First-principles data

a free-standing (111) film of 3 cation layers cut from polar orthorhombic (Pca21) ZrO2, polar axis c, with 4 H2O taken up on each face and 1 × (H⁺ taken off on the positive face and H⁺ added on the negative face) per 46 Å² cell by PBEsol on r2SCAN+rVV10 geometries (remark: not checked against measurements; some molecules are loosely bound and turn easily; sensitive to the arrangement of H) => vacuum level on the side the polarization points toward minus that on the opposite side 0.56 eV
N4 Si3, N PKA, β-Si3N4 structure, PKA off the threefold axes with 3 Si neighbors, 182-atom supercell, 0 K, recoil direction ~3° from [10-10] and 74° from the direction to a bonded neighbor, impact parameter 0.2 Å with the N atom 4.2 Å ahead, single trajectory, PKA energy 20.6 eV by r2SCAN molecular dynamics => displacement of the primary knock-on atom from its lattice site at 27.27 fs 2.72 Å, displacement of the primary knock-on atom from its lattice site at 40.74 fs 3.21 Å, displacement of the primary knock-on atom from its lattice site at 58.43 fs 3.80 Å, displacement of the primary knock-on atom from its lattice site at 88.77 fs 4.43 Å, displacement of the primary knock-on atom from its lattice site at 130.16 fs 4.09 Å, displacement of the primary knock-on atom from its lattice site at 196.63 fs 4.15 Å
bare Mo(110), ordered monolayer of the carboxylic acid C13H26O2 (R-COOH → RCOO* + ½ H2, R = dodecyl), 3.58 molecules per nm², 1 per cell by BEEF-vdW on rev-vdW-DF2 geometries (remark: this kind of calculation missed its lab check; such changes were mostly too negative; a carboxylate has bent over, and binds through its carbon too) => work function shift relative to the uncoated surface -0.76 eV
ZrO2 in the polar orthorhombic Pca2_1 structure with La replacing 12.5% and Ce replacing 6.25% of the cations, charge-balanced by vacancies on 3.12% of the O sites, σ = 0, Zr26La4Ce2O62 SQS (one configuration), monodomain, direction 1 = longest axis, direction 3 = +P defined from the fluorite structure by r2SCAN meta-GGA (remark: not checked against measurements; the polar phase is strongly distorted) => d33 -0.8 pm/V, d31 -1.4 pm/V, d32 -1.5 pm/V, d15 2.7 pm/V, d24 8.4 pm/V, d33,f with in-plane substrate clamping, along c -1.79 pm/V
pseudomorphic niobium on iridium (111), 1 ML coverage by r2SCAN+rVV10 => E_vac − EF 5.24 eV, minimum first-layer–substrate Ir distance 2.75 Å, Bader charge per atom in the first layer 0.42 e, abs(μ_spin) per atom (Hirshfeld, top layer) 0.17 μ_B, first moment of the top layer's d-projected DOS relative to EF 0.80 eV
elementary step CH3Br* + * → CH3* + Br* on tetragonal MoSi2(112) with Si termination by rev-vdW-DF2 => breaking C-Br bond distance at the TS 2.39 Å, abs(ν_imag) at the TS, rigid slab 332 cm-1, Bader charge on the adsorbate in the transition state (net) -0.23 e, ZPE correction to the forward barrier -0.05 eV
clean Cu(111) surface, RuO4 adsorbed on a full inhibitor layer of hexanethiol (bound by HexSH → C6H13S* + ½ H2; 6.1 per nm²), A = 1.48 nm², P = 10 Pa by transition-state theory on rev-vdW-DF2//r2SCAN+rVV10 (remark: not checked against measurements; the adsorbed precursor has a lower state, perhaps behind a barrier; with estimated vibrations) => log10(equilibrium coverage) of the molecularly adsorbed species at 250 °C, as a fraction of sites and with reactions neglected -5.8
Ti(NH3)* → Ti(NH2)* + H* on N/Ti-terminated TiN(100) by optB88-vdW//rev-vdW-DF2 (remark: the same calculation in rev-vdW-DF2 missed its lab check; the barrier may be too low, as DFT didn't follow the whole path) => activation barrier relative to the adsorbed reactant 0.49 eV
isolated system of one neutral beryllium atom and one neutral sulfur atom, lowest-energy electronic solution found by scalar-relativistic r2SCAN => energy of the HOMO with the atoms 0.07 Å apart -1.88 eV, energy of the HOMO with the atoms 0.1 Å apart -2.31 eV, energy of the HOMO with the atoms 0.125 Å apart -2.60 eV, energy of the HOMO with the atoms 0.15 Å apart -2.55 eV, energy of the HOMO with the atoms 0.2 Å apart -3.28 eV, energy of the HOMO with the atoms 0.25 Å apart -8.05 eV
the gas-phase reaction AsMe2(NCO) → AsMe2 + NCO by PBE0-D3(BJ) => d(As-N) to the leaving ligand in the reactant 1.867 Å, total Wiberg-Mayer bond order to the leaving ligand 0.78, k_rel (relaxed force constant) of the bond undergoing dissociation 256 N/m, sum of Bader atomic charges over the leaving ligand in the reactant -0.63 e, De (frozen fragment geometries) 352 kJ/mol
acetone adsorbed on amorphous Al2O3 with 7.2 OH per nm², non-dissociative adsorption, θ = 0.90 nm⁻² by rev-vdW-DF2//r2SCAN+rVV10 (remark: not checked against measurements; one small patch, and a learned potential made the glass; the surface is metastable, as it has a lower form) => adsorption energy E_ads (negative = exothermic) -1.05 eV
W in place of one Rh atom in the top plane of the stepped Rh(211) surface by rev-vdW-DF2 (remark: this method missed its lab check on pure metals) => E_f(W_Rh) with respect to solid W and Rh -0.07 eV, segregation energy ΔE_seg referenced to a like site 4.5 Å beneath the surface (negative values favour this site) 0.85 eV
a-In–Ga–Zn–O with cation ratio In:Ga:Zn = 3:1:2, O atom (bonded to 2 In and 1 Zn at 1.88 to 2.07 Å), pristine, quenched model 4 by r2SCAN meta-GGA (remark: such values missed their lab check; a learned potential made the glass) => electric quadrupole coupling constant C_Q of the O-17 nucleus 5.05 MHz, EFG tensor asymmetry 0.56
tetragonal HfO2 in P42/nmc with W at 12.5% of the cation sites and cation vacancies at 6.25% of the cation sites for charge neutrality, relaxed lattice parameters and positions (zero stress), one Hf26W4O64 SQS, no configurational averaging by r2SCAN+rVV10 (remark: the tetragonal cell is distorted, and is tetragonal only on average) => average Z*_Born(W) 6.61 e, average Z*_Born(Hf) 5.32 e, average Z*_Born(O) -2.57 e
(Ga, Gd)-codoped w-AlN with Ga on 8.33% and Gd on 8.33% of cation sites, relaxed lattice parameters and positions (zero stress), one Al40Ga4Gd4N48 SQS, no configurational averaging by r2SCAN+rVV10 => average AIM (Bader) charge of Al 2.49 e, average AIM (Bader) charge of Ga 1.64 e, average AIM (Bader) charge of Gd 1.84 e, average AIM (Bader) charge of N -2.37 e
am-InGaZnO4 with a surface OH concentration of 6.9 per nm², C atom (in CH3; bonded to 3 H, and to Ga of the surface) of reacted AlMe3 (split into C2H6Al (on O) and CH3 (on Ga)), adsorbed at a surface density of 0.86 × 10¹⁴ per cm² by HSE06 ΔSCF on r2SCAN+rVV10 geometries (remark: not checked against measurements; one small patch, and a learned potential made the glass; the surface is metastable, as it has a lower form; other products may be lower) => C 1s binding energy shift relative to C bonded to 3 H and Al in gas-phase trimethylaluminum -0.92 eV
OH-terminated a-SiO2, 4.1 OH/nm², etch step (*O)3Si(OH) + HCl(g) → (*O)2SiCl(OH) + *OH (HCl breaking the Si-O back bond), Si site with initial Si–O bond lengths of 1.60, 1.63, 1.64 and 1.64 Å, cell area 1.45 nm² by r2SCAN+rVV10 (remark: one patch of a glass that a learned potential made; one site of one small amorphous model; the surface is metastable, as it has a lower form) => difference in zero-point energy between the transition state and the adsorbed state (TS minus adsorbed) 0.02 eV, ZPE(TS) − ZPE(separated reactants) 0.07 eV, ZPE correction to the adsorption energy before reaction 0.05 eV, ZPE(product) − ZPE(separated reactants) 0.13 eV
a-In–Ga–Zn–O with cation ratio In:Ga:Zn = 1:2:1, O atom (bonded to 2 In and 1 Zn; 2.78 Å from the defect) at an O vacancy holding two H (charge 0; as two H on metals; the missing O was bonded to 1 Ga and 3 Zn; nearest metals Zn at 1.7 Å, Zn at 1.9 Å, Zn at 1.9 Å, Ga at 2.4 Å and In at 3.5 Å) by r2SCAN meta-GGA (remark: such values missed their lab check; a learned potential made the glass; includes a lasting rearrangement of the glass) => electric quadrupole coupling constant C_Q of the O-17 nucleus 5.55 MHz, EFG tensor asymmetry 0.35
near-interfacial Si DB (three back bonds to C) with added H in a stack of SiO2 on (1-100)-face 4H-SiC, interface 2, 0.4 Å inside the 4H-SiC by HSE06 hybrid DFT (remark: one site in one model; a lower structure may be missing; this method missed its lab check) => H removal energy referenced to the free atom at EF = (Ec + Ev)/2 of 4H-SiC (positive if bound) 2.93 eV, binding energy relative to an isolated H atom with the Fermi level at the conduction band minimum of 4H-SiC (positive = bound) 3.51 eV
La7 Rh3 (P63mc, #186), geometry optimized at the r²SCAN level by HSE06 + Boltzmann transport with a constant mean free path (remark: the same calculation in r2SCAN missed its lab check) => nH(295 K) from the magnitude of the mean Hall coefficient 1.07 ×10²² cm⁻³, Hall mobility μH at 295 K per nanometer of mean free path 1.98 cm²/Vs
amorphous In-Ga-Zn oxide (In:Ga:Zn = 10:1:1), O atom (bonded to 3 In and 1 Ga; 2.35 Å from the defect) at an O vacancy (charge 0; the missing O was bonded to 2 In and 1 Ga; nearest metals In at 1.7 Å, In at 1.8 Å, Ga at 2.2 Å, In at 3.6 Å and Zn at 3.8 Å) by HSE06 on r2SCAN geometries (remark: such values missed their lab check; a learned potential made the glass; it may ionize in a larger cell) => electric quadrupole coupling constant C_Q of the O-17 nucleus 2.78 MHz
gaseous GaMe(SiMe3)⁻, singlet, anion of: methyl(trimethylsilyl)gallium by ωB97X-D3(BJ) => ZPVE 3.938 eV
dissociative electron attachment to gas-phase TaF(OH) yielding F⁻ and Ta(OH) by r2SCAN-D4//ωB97X-D3(BJ) (remark: not checked against measurements; a ground state's spin is unsure) => Eth (thermochemical, 0 K) 3.79 eV
CF2 on clean monoclinic HfO2(-111), non-dissociative adsorption, θ = 0.76 nm⁻² by RPA+rSE@PBEsol//r2SCAN+rVV10 (remark: not checked against measurements; at best metastable, as a reacted form is lower in r2SCAN+rVV10) => adsorption energy E_ads (negative = exothermic) -1.52 eV
amorphous ZrB2, non-spin-polarized by RPBE on rescaled r2SCAN cells (remark: not checked against measurements; a learned potential made the glass) => density 5.48 g/cm^3
elementary step Ru(CO)3* + * → Ru(CO)2* + CO* on Ru(10-11) by optB88-vdW//rev-vdW-DF2 (remark: this method puts whole depositions too far uphill; a ligand is bound by another atom than usual) => ΔrE for separately adsorbed species -0.61 eV
anatase TiO2 with 4 interstitial H and 1 Ti vacancy in 8 formula units, lowest arrangement found, stress-free, space group P1, the ideal anatase cell's axes a ≤ b by PBEsol on r2SCAN+rVV10 geometries (remark: this method missed its lab check) => high-frequency dielectric constant along a 6.28, ε∞ (E ∥ b) 5.94, high-frequency dielectric constant along c 5.25
the gas-phase dissociative electron attachment e⁻ + IrClBr3 → IrClBr2 + Br⁻ by r2SCAN-D4//ωB97X-D3(BJ) (remark: not checked against measurements; a ground state's spin is unsure) => Eth (thermochemical, 0 K) -1.33 eV
ordered Sc0.125Al0.875N (Cm, #8), N-site As (AsN), atomically ordered alloy, substitution at the 2a Wyckoff site, 4 neighbouring Al atoms, average site–Al distance 1.94 Å by r2SCAN meta-GGA => shortest As–N separation, defect charge +6 1.85 Å, As dopant offset from the lattice site at q = +6 1.45 Å, shortest As–Al separation, defect charge +2 2.33 Å, As dopant offset from the lattice site at q = +2 0.15 Å, shortest As–Al separation, defect charge +1 2.31 Å, As dopant offset from the lattice site at q = +1 0.14 Å
a-Ga-Zn-O (cation ratio Ga:Zn = 1:1), O atom (bonded to 1 Ga and 2 Zn; 3.76 Å from the defect) at an O vacancy (charge 0; the missing O was bonded to 1 Ga and 2 Zn; nearest metals Ga at 1.4 Å, Zn at 1.6 Å, Zn at 2.2 Å, Ga at 3.1 Å and Ga at 3.5 Å) by LAK on r2SCAN geometries (remark: such values missed their lab check; a learned potential made the glass) => electric quadrupole coupling constant C_Q of the O-17 nucleus 4.27 MHz
a-In–Ga–Zn–O with cation ratio In:Ga:Zn = 2:1:2, O atom (bonded to 2 Ga and 1 Zn; 3.81 Å from the defect) at interstitial H (charge -1; as a hydroxyl; nearest metals Zn at 2.3 Å, In at 2.5 Å, Zn at 2.5 Å, In at 2.6 Å and Ga at 2.7 Å) by r2SCAN meta-GGA (remark: such values missed their lab check; a learned potential made the glass; it may ionize in a larger cell; metals trap two of the electrons, and in HSE06 such forms are almost never as stable as charge +1; includes a lasting rearrangement of the glass) => electric quadrupole coupling constant C_Q of the O-17 nucleus 4.26 MHz, EFG tensor asymmetry 0.86
diamond cubic Si, C–Zn complex (CSi–ZnSi), charge state 0, C_3v symmetry by RPBE at r2SCAN's lattice (remark: another spin is lower in r2SCAN) => mean C–Si distance over 3 neighbors of the defect C atom in a 64-site cell with one k-point 1.953 Å